First-principles data

Calculations on tetragonal NaLi$_{3}$Cu$_{2}$Sn$_{2}$ (space group P-4m2) with r2SCAN, from the optical spectrum yield a plasma frequency of the conduction electrons of 6.09 eV. Calculations on triclinic CuSeF (space group P-1) (wavelength: 633, thickness: 10) with r2SCAN, from the optical spectrum yield a plasma frequency of the conduction electrons of 2.74 eV. Calculations on tetragonal Mg$_{17}$Cd$_{22}$Sb$_{5}$N$_{6}$ (space group P4/mmm) (wavelength: 800, thickness: 10) with r2SCAN, from the optical spectrum yield a plasma frequency of the conduction electrons of 4.52 eV. With r2SCAN+rVV10, from the optical spectrum, we obtain for cubic Sr$_{3}$MgO (space group Pm-3m) a plasma frequency of the conduction electrons of 3.08 eV. Calculations on rhombohedral Sn$_{2}$PSe (space group R-3m) with r2SCAN, from the optical spectrum yield a plasma frequency of the conduction electrons of 5.93 eV. Calculations on SrMgCoH6 (space group P4/nmm) with r2SCAN, from the optical spectrum yield a plasma frequency of the conduction electrons of 1.97 eV. Calculations on Ti2Ta3 (space group R-3m) with r2SCAN+rVV10, from the optical spectrum yield a plasma frequency of the conduction electrons of 4.03 eV. Calculations on cubic In$_{5}$GaO$_{8}$ (space group F-43m) with r2SCAN+rVV10, from the optical spectrum yield a plasma frequency of the conduction electrons of 3.27 eV.